First-principles data

Ca2HfIr4Ge3 in P-4m2; r²SCAN; Ca 3d projected DOS at the Fermi level (states/eV per Ca atom): 0.32; Hf 5d projected DOS at the Fermi level (states/eV per Hf atom): 0.51; Ir 5d projected DOS at the Fermi level (states/eV per Ir atom): 0.36; Ge 4s projected DOS at the Fermi level (states/eV per Ge atom): 0.051; Ge 4p projected DOS at the Fermi level (states/eV per Ge atom): 0.30
BaSr2In9 in R-3m; r²SCAN; enthalpy of formation: -0.43 eV atom⁻¹
Sc3Ni4Al2 in C2/m; r²SCAN; bulk elastic modulus: 108 GPa
Yb3Cu6Sn5 in Immm, orthorhombic; r²SCAN; real part of the dielectric function at 633 nm: -3.2; dielectric loss factor ε″ at 633 nm wavelength: 19
Rb3AuI2 in Immm, orthorhombic; r2SCAN+rVV10; electric field gradient V_zz at I: 1.14 ×10²¹ V/m²; quadrupole asymmetry parameter for iodine: 0.17; absolute value of the nuclear quadrupole coupling constant of iodine: 19.0 MHz; highest-frequency I NQR line: 5.66 MHz
La3AgAl3Si2 in P-62m; r²SCAN; interband ε_2 averaged over 800–2500 nm: 34
MnRh4Ga3 in Pmmm, orthorhombic; r²SCAN; cell volume per atom: 13.6 Å³/atom
SrMg2PtGa in I4mm, tetragonal; r²SCAN; Pt 5d electron count per atom (filled states): 9.4; barycentre of the filled part of the Pt 5d band referenced to the Fermi energy: -3.14 eV; Ga 4s electron count per atom (filled states): 1.6; barycentre of the filled part of the Ga 4s band referenced to the Fermi energy: -6.19 eV; Ga 4p electron count per atom (filled states): 3.1; barycentre of the filled part of the Ga 4p band referenced to the Fermi energy: -1.90 eV
Sc3ON2 in Immm, orthorhombic; r²SCAN; daylight transmittance of a 10 nm film: 94 %; bandwidth of hyperbolic dispersion: 0.00 eV; interband ε_2 averaged over 800–2500 nm: 1.4
Rb6TcF12 in P-1; HSE; calculated energy band gap: 0.00 eV
CsCo2PuCl8 in R32, rhombohedral; r2SCAN+U; local magnetic moment on Co: 2.56 μ_B; local magnetic moment on Pu: -4.72 μ_B
Ti3Ni2Pt in P2/m, monoclinic; r²SCAN; NN Ti–Ni separation: 2.54 Å; NN Ti–Pt separation: 2.71 Å
Pt12AuIn3 in P4/mmm, tetragonal; r²SCAN; enthalpy of formation: -0.30 eV atom⁻¹
YMg4Pd2 in P42/mnm, tetragonal; r²SCAN; average Bader charge of Y: 1.68 e; average Bader charge of Mg: 1.27 e; average Bader charge of Pd: -3.37 e
TbScGe in I4/mmm; r²SCAN (remark: metallic, and in good metals electrons carry most of the heat); bulk modulus divided by modulus of rigidity: 1.44; longitudinal elastic wave velocity (v_l): 4.73 km/s; transverse wave speed c_T: 2.84 km/s; average sound velocity: 3.14 km/s; T_Debye: 327 K; minimum lattice contribution to the thermal conductivity: 0.71 W/(m·K)
Gd2Mo2C3 in C2/m; r²SCAN; electric field gradient V_zz at Gd: -8.85 ×10²¹ V/m²; quadrupole asymmetry parameter for gadolinium: 0.55; absolute value of the nuclear quadrupole coupling constant of gadolinium: 272 MHz; highest-frequency Gd NQR line: 143 MHz; electric field gradient V_zz at Mo: -18.4 ×10²¹ V/m²; quadrupole asymmetry parameter for molybdenum: 0.32
Tl2TaCl6 in C2/m; r2SCAN+rVV10; hole mass along the a-axis: 5.2 m₀; m*_h,b: 5.8 m₀; effective mass of holes along c*: 26 m₀
ZrAuZnSn in Pmmm, orthorhombic; r²SCAN; unscreened plasma energy of the conduction electrons: 4.82 eV; unscreened plasma energy (minimum over polarisation directions): 4.26 eV; ħω of the lowest plasmon: 13.89 eV; α_s (opaque sample): 46 %; daylight transmittance of a 10 nm film: 19 %; bandwidth of hyperbolic dispersion: 0.00 eV
Ca2Pt4Ge3P in P-4m2, tetragonal; r²SCAN; enthalpy of formation: -0.83 eV atom⁻¹
La4AuAl3 in P4/mmm, tetragonal; r²SCAN; DOS at E_F with SOC: 0.74 per eV per atom
LaYS2 in R-3m, rhombohedral; r²SCAN (remark: metallic, and in good metals electrons carry most of the heat); κ_el at 300 K from the Wiedemann–Franz relation: 35 W/(m·K); bulk modulus divided by modulus of rigidity: 1.98; longitudinal elastic wave velocity (v_l): 5.40 km/s; transverse wave speed c_T: 2.96 km/s; average sound velocity: 3.30 km/s; T_Debye: 345 K; minimum lattice contribution to the thermal conductivity: 0.77 W/(m·K)
Ba4NiSbO8 in Cmmm; HSE; size of the largest magnetic moment inside any nickel atomic sphere: 1.13 μ_B; size of the largest magnetic moment inside any oxygen atomic sphere: 0.12 μ_B
Pd8InGe2 in C2/m, monoclinic; r²SCAN; bare plasma frequency ω_pl: 4.46 eV; root-mean-square Fermi velocity: 5.81 ×10⁵ m/s; ρλ: 15.4 ×10⁻¹⁶ Ω m²; minimum plasma frequency: 4.10 eV; maximum Drude plasma frequency: 4.82 eV; electrical resistivity times electron mean free path (ρ·λ) for transport along the best axis: 13.1 ×10⁻¹⁶ Ω m²
Cu3Ga in Imm2, orthorhombic; r²SCAN; enthalpy of formation: -0.07 eV atom⁻¹